DFT results

## second transition state in the aqueous cleavage of the Si-H bond of Si(SiH3)F2-H (a cluster model of silicon) by OH⁻, 3 further explicit waters, etchant at 1 mol/L, associative path; at this point: Si-H breaks and 3 H transfers
ωB97M-V/SMD//B3LYP-D4 results
Si-H Wiberg bond order (bond to the leaving group): 0.19
intrinsic atomic orbital charge on the central Si: 1.55 e
intrinsic atomic orbital charge on the leaving H: -0.30 e

## second transition state in the aqueous oxidation of the Si-H bond of Si(SiH3)2F-H (a cluster model of silicon) by HO2⁻, 3 further explicit waters, etchant at 1 mol/L, multistep oxidation; at this point: H-O forms, Si-H breaks, O-O breaks and H transfer
ωB97M-V/SMD//B3LYP-D4 results
remark: probably too high, as this functional overestimates saddles with a long O-O bond
Si-H Wiberg bond order (bond to the leaving group): 0.51
intrinsic atomic orbital charge on the central Si: 0.91 e
intrinsic atomic orbital charge on the leaving H: -0.13 e

## the second transition state in the aqueous oxidation of the Si-H bond of Si(GeH3)2(SiH3)-H (a cluster model of SiGe) by HO2⁻, 3 further explicit waters, etchant at 1 mol/L, multistep oxidation; at this point: H-O forms, Si-H breaks and O-O breaks
ωB97M-V/SMD//B3LYP-D4 results
remark: probably too high, as this functional overestimates saddles with a long O-O bond
Si-H Wiberg bond order (bond to the leaving group): 0.59
intrinsic atomic orbital charge on the central Si: 0.49 e
intrinsic atomic orbital charge on the leaving H: -0.09 e

## the second transition state in the aqueous cleavage of the Si-H bond of Si(GeH3)2(SiH3)-H (a cluster model of SiGe) by F⁻, 3 further explicit waters, etchant at 1 mol/L, associative path; at this point: Si-H breaks and H transfer
ωB97M-V/SMD//B3LYP-D4 results
Si-H Wiberg bond order (bond to the leaving group): 0.14
intrinsic atomic orbital charge on the central Si: 0.57 e
intrinsic atomic orbital charge on the leaving H: -0.23 e

## first transition state in the aqueous oxidation of the Si-H bond of SiH-H on an edge of a ten-atom cage cut from silicon and capped with H, as on a (100) face (a cluster model of silicon) by HO2⁻, 3 further explicit waters, etchant at 1 mol/L, multistep oxidation; at this point: Si-O forms
ωB97M-V/SMD//B3LYP-D4 results
Si-H Wiberg bond order (bond to the leaving group): 0.95
intrinsic atomic orbital charge on the central Si: 0.34 e
intrinsic atomic orbital charge on the leaving H: -0.12 e
Si-O Wiberg bond order (forming bond): 0.11

## first transition state in the aqueous oxidation of the Si-H bond of SiH(GeH3)2-H (a cluster model of SiGe) by H2O2, 3 further explicit waters, etchant at 1 mol/L, multistep oxidation; at this point: Si-O forms and 2 H transfers
ωB97M-V/SMD//B3LYP-D4 results
Si-H Wiberg bond order (bond to the leaving group): 0.91
intrinsic atomic orbital charge on the central Si: 0.54 e
intrinsic atomic orbital charge on the leaving H: -0.17 e
Si-O Wiberg bond order (forming bond): 0.33

## the second transition state in the aqueous cleavage of the Si-H bond of Si(GeH3)2(SiH3)-H (a cluster model of SiGe) by HF, 3 further explicit waters, etchant at 1 mol/L, associative path; at this point: Si-H breaks and H transfer
ωB97M-V/SMD//B3LYP-D4 results
Si-H Wiberg bond order (bond to the leaving group): 0.37
intrinsic atomic orbital charge on the central Si: 0.52 e
intrinsic atomic orbital charge on the leaving H: -0.31 e

## intermediate in the aqueous cleavage of the Si-H bond of SiH(GeH3)F-H (a cluster model of SiGe) by F⁻, 3 further explicit waters, etchant at 1 mol/L, associative path; at this point: adduct
ωB97M-V/SMD//B3LYP-D4 results
Si-H Wiberg bond order (bond to the leaving group): 0.90
intrinsic atomic orbital charge on the central Si: 1.00 e
intrinsic atomic orbital charge on the leaving H: -0.20 e

## second transition state in the aqueous cleavage of the Si-H bond of Si(OH)2F-H by HF2⁻, 3 further explicit waters, etchant at 1 mol/L, associative path; at this point: Si-H breaks and H transfer
ωB97M-V/SMD//B3LYP-D4 results
Si-H Wiberg bond order (bond to the leaving group): 0.33
intrinsic atomic orbital charge on the central Si: 1.90 e
intrinsic atomic orbital charge on the leaving H: -0.29 e

## intermediate in the aqueous cleavage of the Si-H bond of SiH(GeH3)F-H (a cluster model of SiGe) by HF2⁻, 3 further explicit waters, etchant at 1 mol/L, associative path; at this point: adduct
ωB97M-V/SMD//B3LYP-D4 results
Si-H Wiberg bond order (bond to the leaving group): 0.91
intrinsic atomic orbital charge on the central Si: 0.99 e
intrinsic atomic orbital charge on the leaving H: -0.19 e

## intermediate in the aqueous oxidation of the Si-H bond of SiF3-H by peracetic acid, 3 further explicit waters, etchant at 1 mol/L, multistep oxidation; at this point: adduct
ωB97M-V/SMD//B3LYP-D4 results
Si-H Wiberg bond order (bond to the leaving group): 0.80
intrinsic atomic orbital charge on the central Si: 1.78 e
intrinsic atomic orbital charge on the leaving H: -0.24 e
Si-O Wiberg bond order (new bond): 0.50

## second transition state in the aqueous oxidation of the Si-H bond of SiH(SiH3)2-H (a cluster model of silicon) by HO2⁻, 1 further explicit water, etchant at 1 mol/L, multistep oxidation; at this point: H-O forms, Si-H breaks and O-O breaks
ωB97M-V/SMD//B3LYP-D4 results
remark: probably too high, as this functional overestimates saddles with a long O-O bond
Si-H Wiberg bond order (bond to the leaving group): 0.50
intrinsic atomic orbital charge on the central Si: 0.53 e
intrinsic atomic orbital charge on the leaving H: -0.17 e

## intermediate in the aqueous oxidation of the Si-H bond of Si(SiH3)(CH3)(OH)-H (a cluster model of silicon with carbon) by HO2⁻, 3 further explicit waters, etchant at 1 mol/L, multistep oxidation; at this point: adduct
ωB97M-V/SMD//B3LYP-D4 results
Si-H Wiberg bond order (bond to the leaving group): 0.86
intrinsic atomic orbital charge on the central Si: 1.08 e
intrinsic atomic orbital charge on the leaving H: -0.20 e

## second transition state in the aqueous oxidation of the Si-H bond of Si-H at a corner of a ten-atom cage cut from silicon and capped with H, as on a (111) face (a cluster model of silicon) by H2O2, 3 further explicit waters, etchant at 1 mol/L, multistep oxidation; at this point: H-O forms, Si-H breaks and O-O breaks
ωB97M-V/SMD//B3LYP-D4 results
Si-H Wiberg bond order (bond to the leaving group): 0.70
intrinsic atomic orbital charge on the central Si: 0.36 e
intrinsic atomic orbital charge on the leaving H: -0.10 e

## second transition state in the aqueous cleavage of the Si-H bond of Si(SiH3)(PH2)(OH)-H (a cluster model of silicon with phosphorus) by water, 3 further explicit waters, in pure water, associative path; at this point: Si-H breaks and H transfer
ωB97M-V/SMD//B3LYP-D4 results
Si-H Wiberg bond order (bond to the leaving group): 0.38
intrinsic atomic orbital charge on the central Si: 1.09 e
intrinsic atomic orbital charge on the leaving H: -0.31 e

## first transition state in the aqueous cleavage of the Si-H bond of SiH3-H by HF, 3 further explicit waters, etchant at 1 mol/L, associative path; at this point: Si-F forms and 2 H transfers
ωB97M-V/SMD//B3LYP-D4 results
Si-H Wiberg bond order (bond to the leaving group): 0.80
intrinsic atomic orbital charge on the central Si: 0.67 e
intrinsic atomic orbital charge on the leaving H: -0.28 e
Si-F Wiberg bond order (forming bond): 0.24

## intermediate in the aqueous oxidation of the Si-H bond of Si(OH)F2-H by H2O2, 3 further explicit waters, etchant at 1 mol/L, multistep oxidation; at this point: adduct
ωB97M-V/SMD//B3LYP-D4 results
Si-H Wiberg bond order (bond to the leaving group): 0.80
intrinsic atomic orbital charge on the central Si: 1.73 e
intrinsic atomic orbital charge on the leaving H: -0.25 e

## first intermediate in the aqueous cleavage of the Si-H bond of SiH(SiH3)2-H (a cluster model of silicon) by OH⁻ with N(CH3)4⁺, 3 further explicit waters, etchant at 1 mol/L, its parts already together, associative path; at this point: adduct
ωB97M-V/SMD//B3LYP-D4 results
Si-H Wiberg bond order (bond to the leaving group): 0.89
intrinsic atomic orbital charge on the central Si: 0.53 e
intrinsic atomic orbital charge on the leaving H: -0.17 e
Si-O Wiberg bond order (new bond): 0.40

## first transition state in the aqueous cleavage of the Si-H bond of Si(GeH3)2F-H (a cluster model of SiGe) by water, 3 further explicit waters, in pure water, associative path; at this point: Si-O forms and 2 H transfers
ωB97M-V/SMD//B3LYP-D4 results
Si-H Wiberg bond order (bond to the leaving group): 0.90
intrinsic atomic orbital charge on the central Si: 0.83 e
intrinsic atomic orbital charge on the leaving H: -0.18 e
Si-O Wiberg bond order (forming bond): 0.50

## the intermediate in the aqueous cleavage of the Si-H bond of SiH2(SiH3)-H (a cluster model of silicon) by HF2⁻, 3 further explicit waters, etchant at 1 mol/L, associative path; at this point: adduct
ωB97M-V/SMD//B3LYP-D4 results
Si-H Wiberg bond order (bond to the leaving group): 0.91
intrinsic atomic orbital charge on the central Si: 0.62 e
intrinsic atomic orbital charge on the leaving H: -0.18 e
Si-F Wiberg bond order (new bond): 0.26

## the first transition state in the aqueous cleavage of the Si-H bond of SiH(SiH3)2-H (a cluster model of silicon) by HO2⁻ (keeping its O-O bond), 3 further explicit waters, etchant at 1 mol/L, associative path; at this point: Si-O forms
ωB97M-V/SMD//B3LYP-D4 results
Si-H Wiberg bond order (bond to the leaving group): 0.82
intrinsic atomic orbital charge on the central Si: 0.30 e
intrinsic atomic orbital charge on the leaving H: -0.24 e
Si-O Wiberg bond order (forming bond): 0.20

## second transition state in the aqueous cleavage of the Si-H bond of Si(SiH3)(OH)2-H (a cluster model of silicon) by HF2⁻, 3 further explicit waters, etchant at 1 mol/L, associative path; at this point: Si-H breaks and H transfer
ωB97M-V/SMD//B3LYP-D4 results
Si-H Wiberg bond order (bond to the leaving group): 0.36
intrinsic atomic orbital charge on the central Si: 1.46 e
intrinsic atomic orbital charge on the leaving H: -0.34 e

## second transition state in the aqueous cleavage of the Si-H bond of SiH3-H by OH⁻, 3 further explicit waters, etchant at 1 mol/L, associative path; at this point: Si-H breaks
ωB97M-V/SMD//B3LYP-D4 results
Si-H Wiberg bond order (bond to the leaving group): 0.22
intrinsic atomic orbital charge on the central Si: 0.93 e
intrinsic atomic orbital charge on the leaving H: -0.48 e

## transition state in the aqueous cleavage of the Si-H bond of Si(SiH3)3-H (a cluster model of silicon) by water (helped by H3PO4), 3 further explicit waters, etchant at 1 mol/L, direct path with no adduct; at this point: Si-O forms, Si-H breaks and 4 H transfers
ωB97M-V/SMD//B3LYP-D4 results
Si-H Wiberg bond order (bond to the leaving group): 0.38
intrinsic atomic orbital charge on the central Si: 0.24 e
intrinsic atomic orbital charge on the leaving H: -0.24 e
Si-O Wiberg bond order (forming bond): 0.35

## intermediate in the aqueous oxidation of the Si-H bond of Si(GeH3)(OH)2-H (a cluster model of SiGe) by HO2⁻, 3 further explicit waters, etchant at 1 mol/L, multistep oxidation; at this point: adduct
ωB97M-V/SMD//B3LYP-D4 results
Si-H Wiberg bond order (bond to the leaving group): 0.83
intrinsic atomic orbital charge on the central Si: 1.30 e
intrinsic atomic orbital charge on the leaving H: -0.24 e

## transition state in the aqueous oxidation of the Si-H bond of SiH(SiH3)2-H (a cluster model of silicon) by H2O2 with H3O⁺, 3 further explicit waters, etchant at 1 mol/L, its parts already together, one-step oxidation; at this point: Si-O forms, H-O forms, Si-H breaks, O-O breaks and 2 H transfers
ωB97M-V/SMD//B3LYP-D4 results
remark: probably too high, as this functional overestimates saddles with a long O-O bond
Si-H Wiberg bond order (bond to the leaving group): 0.66
intrinsic atomic orbital charge on the central Si: 0.26 e
intrinsic atomic orbital charge on the leaving H: -0.02 e
Si-O Wiberg bond order (forming bond): 0.12

## second transition state in the aqueous cleavage of the Si-H bond of Si(GeH3)F2-H (a cluster model of SiGe) by HF2⁻, 3 further explicit waters, etchant at 1 mol/L, associative path; at this point: Si-F forms and H transfer
ωB97M-V/SMD//B3LYP-D4 results
Si-H Wiberg bond order (bond to the leaving group): 0.82
intrinsic atomic orbital charge on the central Si: 1.43 e
intrinsic atomic orbital charge on the leaving H: -0.26 e
Si-F Wiberg bond order (forming bond): 0.18

## second transition state in the aqueous oxidation of the Si-H bond of Si(SiH3)2F-H (a cluster model of silicon) by H2O2, 3 further explicit waters, etchant at 1 mol/L, multistep oxidation; at this point: H-O forms, Si-H breaks and O-O breaks
ωB97M-V/SMD//B3LYP-D4 results
Si-H Wiberg bond order (bond to the leaving group): 0.64
intrinsic atomic orbital charge on the central Si: 0.87 e
intrinsic atomic orbital charge on the leaving H: -0.09 e

## first transition state in the aqueous oxidation of the Si-H bond of Si(SiH3)2(OH)-H (a cluster model of silicon) by peracetic acid, 3 further explicit waters, etchant at 1 mol/L, multistep oxidation; at this point: Si-O forms
ωB97M-V/SMD//B3LYP-D4 results
Si-H Wiberg bond order (bond to the leaving group): 0.85
intrinsic atomic orbital charge on the central Si: 0.69 e
intrinsic atomic orbital charge on the leaving H: -0.21 e
Si-O Wiberg bond order (forming bond): 0.17

## first transition state in the aqueous cleavage of the Si-H bond of Si(SiH3)(OH)2-H (a cluster model of silicon) by HF, 3 further explicit waters, etchant at 1 mol/L, associative path; at this point: Si-F forms and H transfer
ωB97M-V/SMD//B3LYP-D4 results
Si-H Wiberg bond order (bond to the leaving group): 0.87
intrinsic atomic orbital charge on the central Si: 1.24 e
intrinsic atomic orbital charge on the leaving H: -0.20 e
Si-F Wiberg bond order (forming bond): 0.20

## first transition state in the aqueous cleavage of the Si-H bond of Si(OH)2F-H by OH⁻, 3 further explicit waters, etchant at 1 mol/L, associative path; at this point: Si-O forms
ωB97M-V/SMD//B3LYP-D4 results
Si-H Wiberg bond order (bond to the leaving group): 0.82
intrinsic atomic orbital charge on the central Si: 1.73 e
intrinsic atomic orbital charge on the leaving H: -0.24 e
Si-O Wiberg bond order (forming bond): 0.10

## the second transition state in the aqueous oxidation of the Si-H bond of Si(GeH3)2F-H (a cluster model of SiGe) by peracetic acid, 3 further explicit waters, etchant at 1 mol/L, multistep oxidation; at this point: H-O forms, Si-H breaks, O-O breaks and H transfer
ωB97M-V/SMD//B3LYP-D4 results
Si-H Wiberg bond order (bond to the leaving group): 0.61
intrinsic atomic orbital charge on the central Si: 0.94 e
intrinsic atomic orbital charge on the leaving H: -0.19 e